Calculated properties

PBE+D3(BJ) predicts that InSbSeTe2 (R3m, No. 160) has a bulk modulus of 40 GPa.